First-principles data

Calculations on Ba4PuRu3O12 [R-3m] with DFT-r2SCAN yield a site moments (Pu) of 3.33 μB.

With DFT-r2SCAN, we obtain for rhombohedral HfZr<sub>2</sub>Fe<sub>9</sub> [R-3m] a site moments (Hf) of -0.52 μB and a site moments (Zr) of -0.69 μB.

With DFT-r2SCAN, we obtain for triclinic PdGe<sub>12</sub>Si<sub>16</sub>P<sub>3</sub> [P1] a site moments (Pd) of 0.09 μB.

With DFT-r2SCAN, we obtain for tetragonal Eu<sub>2</sub>SiO<sub>3</sub>Cl<sub>2</sub> [I4/m] a site moments (Eu) of 6.76 μB.

Calculations on cubic HfMnCo<sub>4</sub> [F-43m] with DFT-r2SCAN yield a site moments (Hf) of -0.33 μB, a site moments (Mn) of 3.76 μB and a site moments (Co) of 1.71 μB.

With DFT-r2SCAN, we obtain for SrY3 [P-6m2] a site moments (Sr) of -0.12 μB.

With r2SCAN+rVV10, we obtain for Cs2PaSe3 [Cmcm] a site moments (Pa) of 0.80 μB.

With r2SCAN+rVV10, we obtain for triclinic C<sub>18</sub>H<sub>28</sub>CoF<sub>6</sub>O<sub>6</sub> [P-1] a site moments (Co) of 2.57 μB.

Calculations on triclinic K<sub>6</sub>TcF<sub>12</sub> [P-1] with DFT-r2SCAN yield a site moments (Tc) of 1.12 μB.

With r2SCAN+U, we obtain for rhombohedral Li<sub>6</sub>FeO<sub>6</sub> [R-3] a site moments (Fe) of 2.64 μB and a site moments (O) of 0.16 μB.

Calculations on monoclinic Rb<sub>3</sub>PbCr<sub>2</sub>Cl<sub>9</sub> [C2] with r2SCAN+U+rVV10 yield a site moments (Cr) of 3.44 μB.

Calculations on orthorhombic trimanganese carbide [Pnma] with DFT-r2SCAN yield a site moments (C) of -0.10 μB.

Calculations on orthorhombic Rb<sub>2</sub>CrBr<sub>2</sub>Cl<sub>2</sub> [Cmce] with r2SCAN+U+rVV10 yield a site moments (Cr) of 3.47 μB.

Calculations on orthorhombic Li<sub>4</sub>BaYb<sub>2</sub>As<sub>4</sub> [Immm] with DFT-r2SCAN yield a site moments (Yb) of 0.22 μB.

With DFT-r2SCAN, we obtain for tetragonal Pu<sub>2</sub>O<sub>2</sub>Te [I4/mmm] a site moments (Pu) of 4.35 μB, a site moments (O) of -0.04 μB and a site moments (Te) of -0.08 μB.

Calculations on orthorhombic CuPt<sub>2</sub>RhO<sub>6</sub> [Cmmm] with r2SCAN+U yield a site moments (Cu) of 0.62 μB and a site moments (Rh) of 0.45 μB.